First-principles data

Within r2SCAN meta-GGA, Li2AlO(BO3) (space group P21/c) is found to have a ⟨q_Bader⟩(Li) of 0.90 e, a ⟨q_Bader⟩(Al) of 2.57 e, a ⟨q_Bader⟩(B) of 2.42 e and a ⟨q_Bader⟩(O) of -1.70 e.
Within r2SCAN meta-GGA, YScRhPt (space group P4mm) is found to have a ⟨q_Bader⟩(Y) of 1.66 e, a ⟨q_Bader⟩(Sc) of 1.63 e, a ⟨q_Bader⟩(Rh) of -1.59 e and a ⟨q_Bader⟩(Pt) of -1.70 e.
Tl2TiBr6 (space group P21/c) was studied in r²SCAN+rVV10, where its ⟨q_Bader⟩(Tl) equals 0.74 e, its ⟨q_Bader⟩(Ti) equals 1.94 e and its ⟨q_Bader⟩(Br) equals -0.57 e.
BaAu3Al2 (space group Cmcm) was studied in r2SCAN meta-GGA, where its ⟨q_Bader⟩(Ba) equals 1.34 e, its ⟨q_Bader⟩(Au) equals -1.65 e and its ⟨q_Bader⟩(Al) equals 1.81 e.
Within r2SCAN meta-GGA, Na2BaMg(PO4)2 (space group P-3m1) is found to have a ⟨q_Bader⟩(Na) of 0.90 e, a ⟨q_Bader⟩(Ba) of 1.65 e, a ⟨q_Bader⟩(Mg) of 1.79 e, a ⟨q_Bader⟩(P) of 3.87 e and a ⟨q_Bader⟩(O) of -1.62 e.
CaRu2SiC (space group Cmcm) was studied in r2SCAN meta-GGA, where its ⟨q_Bader⟩(Ca) equals 1.43 e, its ⟨q_Bader⟩(Ru) equals -0.32 e, its ⟨q_Bader⟩(Si) equals 0.19 e and its ⟨q_Bader⟩(C) equals -0.98 e.
Within r2SCAN meta-GGA, ZrTiNi2 (space group R-3m) is found to have a ⟨q_Bader⟩(Zr) of 1.52 e, a ⟨q_Bader⟩(Ti) of 1.26 e and a ⟨q_Bader⟩(Ni) of -1.39 e.
HfNb5C4 (space group C2/m) was studied in r2SCAN meta-GGA, where its ⟨q_Bader⟩(Hf) equals 1.98 e, its ⟨q_Bader⟩(Nb) equals 1.16 e and its ⟨q_Bader⟩(C) equals -1.95 e.
Cr2Mn3C2 (space group C2/c) was studied in r2SCAN meta-GGA, where its ⟨q_Bader⟩(Cr) equals 0.72 e, its ⟨q_Bader⟩(Mn) equals 0.56 e and its ⟨q_Bader⟩(C) equals -1.57 e.
Ca3Al4Si2 (space group C2/m) was studied in r2SCAN meta-GGA, where its ⟨q_Bader⟩(Ca) equals 1.38 e and its ⟨q_Bader⟩(Si) equals -2.53 e.
Within r2SCAN meta-GGA, Ca2MnPt3 (space group R-3m) is found to have a ⟨q_Bader⟩(Ca) of 1.37 e, a ⟨q_Bader⟩(Mn) of 0.69 e and a ⟨q_Bader⟩(Pt) of -1.14 e.
Within r2SCAN meta-GGA, SrPdPtGe2 (space group I-4m2) is found to have a ⟨q_Bader⟩(Sr) of 1.43 e, a ⟨q_Bader⟩(Pd) of -0.51 e, a ⟨q_Bader⟩(Pt) of -0.97 e and a ⟨q_Bader⟩(Ge) of 0.02 e.
Within r²SCAN+rVV10, C6H12Ga4O18P6 (space group P-1) is found to have a ⟨q_Bader⟩(Ga) of 2.09 e, a ⟨q_Bader⟩(H) of 0.06 e, a ⟨q_Bader⟩(C) of -0.69 e, a ⟨q_Bader⟩(P) of 3.69 e and a ⟨q_Bader⟩(O) of -1.51 e.
CaBiTaO5 (space group Pbca) was studied in r2SCAN meta-GGA, where its ⟨q_Bader⟩(Ca) equals 1.61 e, its ⟨q_Bader⟩(Bi) equals 1.94 e, its ⟨q_Bader⟩(Ta) equals 2.94 e and its ⟨q_Bader⟩(O) equals -1.30 e.
Within r2SCAN meta-GGA, YPaGe2O8 (space group I-4m2) is found to have a ⟨q_Bader⟩(Y) of 2.32 e, a ⟨q_Bader⟩(Pa) of 3.12 e, a ⟨q_Bader⟩(Ge) of 2.47 e and a ⟨q_Bader⟩(O) of -1.30 e.
GaAl3O6 (space group P-1) was studied in r2SCAN meta-GGA, where its ⟨q_Bader⟩(Ga) equals 1.95 e, its ⟨q_Bader⟩(Al) equals 2.58 e and its ⟨q_Bader⟩(O) equals -1.62 e.